Simulation summary

formula	space group	case	theory	computed band gap E_g [eV]
IrCu₃Al₆	-	(112̄0)-oriented film, ~8 Å thick	WC	0.0
Sc₅ZrRh₄	P4/mmm, No. 123	(110) face, d_slab = 4.5 Å	r2SCAN	0.0